First-principles data

r2SCAN meta-GGA gives monoclinic PbCO₂Cl (space group C2/m, no. 12) (-2% (010) biaxial strain) a computed band-gap energy of 3.27 eV. GGA-PBEsol predicts that Al2SnO5 (space group Cmcm) (on the lattice of Al2TiO5) has a computed band-gap energy of 3.64 eV. GW (G0W0 from PBEsol) predicts that zinc-blende beryllium sulfide (+2% (110) biaxial strain) has a computed band-gap energy of 4.32 eV. In experiments on unstrained BeS (F-43m), the band gap is 5.5 eV. HSE06 hybrid DFT predicts that orthorhombic Au₃Cu₅ (space group Cmmm, no. 65) (+2.4% (001) biaxial strain) has a computed band-gap energy of 0.00 eV. DFT-LDA predicts that tetragonal MoPt₂Au (space group P4/mmm, no. 123) (with the lattice vectors of MoPt₂Cu) has a computed band-gap energy of 0.00 eV. DD-r2SCANH+SOC predicts that monoclinic SrIn₂I₄ (space group C2/m, no. 12) (under 1 GPa pressure) has a computed band-gap energy of 3.28 eV. HSE06 hybrid DFT predicts that tetragonal ZrV₂ (space group I4/mmm, no. 139) has a computed band-gap energy of 0.00 eV. When ZrV2 (Fd-3m) is measured, the band gap is 0 eV (a metal, no gap). HSE06 hybrid DFT predicts that tetragonal Ag₂GaBO₄ (space group I4̄, no. 82) (+1.5% equibiaxial strain in (001), other strain components zero) has a computed band-gap energy of 2.02 eV. HSE06 hybrid DFT gives monoclinic ordered Ga₀.₅Al₀.₅N (space group P2/m, no. 10) a computed band-gap energy of 3.15 eV. r2SCAN+D3(BJ)-ATM gives Rb2PdSSe (space group Imm2) a computed band-gap energy of 1.22 eV. DFT-LDA predicts that orthorhombic ZrTaB₄ (space group Immm, no. 71) has a computed band-gap energy of 0.00 eV. N12 predicts that orthorhombic In₂AlBAs₄ (space group Amm2, no. 38) (+2.25% equibiaxial strain in (001), other strain components zero) has a computed band-gap energy of 0.00 eV. HSE06 hybrid DFT gives tetragonal YRuSi (space group P4/nmm, no. 129) a computed band-gap energy of 0.00 eV. r2SCAN+rVV10 predicts that orthorhombic V₂NiSi₂ (space group Immm, no. 71) has a computed band-gap energy of 0.00 eV. QSGW predicts that rhombohedral B₂PN (space group R3m, no. 160) has a computed band-gap energy of 1.43 eV. HSE12s predicts that cubic Sc₂PdAu (space group Fm3̄m, no. 225) has a computed band-gap energy of 0.00 eV. r2SCAN meta-GGA gives orthorhombic ordered Ga₀.₅Al₀.₅Se (space group Pnma, no. 62) (with the lattice vectors of GaAlTe₂) (remark: doubtful: a control may not isolate what it is meant to, or may not be quite as described) a computed band-gap energy of 1.94 eV. GGA-PBEsol predicts that monoclinic Au₃Ag₂ (space group C2/m, no. 12) (+2.4% equibiaxial strain in (001), other strain components zero) has a computed band-gap energy of 0.00 eV. MS-PBEl gives FeGa (space group Pm-3m) a computed band-gap energy of 0.00 eV. HSEsol+SOC gives Ag3Cu (space group P63/mmc) a computed band-gap energy of 0.00 eV. HSE06 hybrid DFT gives tetragonal ordered BaSe₀.₇₅Te₀.₂₅ (space group I4/mmm, no. 139) (-0.5% strain applied along the [110] axis) a computed band-gap energy of 2.63 eV. HSE06 hybrid DFT predicts that ZrSiCSn (space group P3m1) has a computed band-gap energy of 0.00 eV. HISS gives stannite Cu₂HgSnSe₄ (space group I4̄2m, no. 121) a computed band-gap energy of 0.80 eV. As measured, it has a band gap of 0.17 eV (stannite, 300 K, direct). vdW-DF-cx predicts that orthorhombic MgRhPtAu (space group Pmmm, no. 47) has a computed band-gap energy of 0.00 eV.